Simulation summary

With r2SCAN, we obtain for L10 iron palladium(1 0 1) a r2SCAN molecular adsorption energy of N2 of -0.21 eV.